| Crystal | Theory | Remark | Log10 of an upper bound on the high-pressure rate constant in s⁻¹ (200 °C) | Log10 of an upper bound on the high-pressure rate constant in s⁻¹ (300 °C) | Log10 of an upper bound on the high-pressure rate constant in s⁻¹ (400 °C) |
|---|---|---|---|---|---|
| gas-phase reaction AlH2(NH2) → AlH2 + NH2 | a collision-limit estimate on ωB97M-V//PBE0-D3(BJ) | not checked against measurements | -33.1 | -24.2 | -18.0 |
| gas-phase reaction TiCl3(NEt2) → TiCl2(NEt2) + Cl | a collision-limit estimate on ωB97M(2)//PBE0-D3(BJ) | not checked against measurements | -28.4 | -20.5 | -14.9 |
| gas-phase reaction Si(tBu)(NMe2)3 → Si(NMe2)3 + tBu | a collision-limit estimate on ωB97M-V//PBE0-D3(BJ) | not checked against measurements | -16.2 | -9.7 | -5.1 |
| gas-phase reaction NHI2 → NHI + I | a collision-limit estimate on PBE0-D3(BJ) | not checked against measurements | 2.3 | 4.7 | 6.4 |
| gas-phase reaction GeCl(OiPr)3 → GeCl(OiPr)2 + OiPr | a collision-limit estimate on ωB97M-V//PBE0-D3(BJ) | not checked against measurements | -20.6 | -13.3 | -8.2 |
| gas-phase reaction Ti(iPr)(NMe2)3 → Ti(NMe2)3 + iPr | a collision-limit estimate on CCSD(T)//PBE0-D3(BJ) | not checked against measurements | -7.9 | -3.1 | 0.3 |
| the gas-phase reaction [Mg(NH2)2]2 → 2 Mg(NH2)2 | a collision-limit estimate on PBE0-D3(BJ) | not checked against measurements | -9.6 | -4.6 | -1.1 |
| the gas-phase reaction InMe2(SiMe3) → InMe2 + SiMe3 | a collision-limit estimate on PBE0-D3(BJ) | not checked against measurements | -8.9 | -4.2 | -0.8 |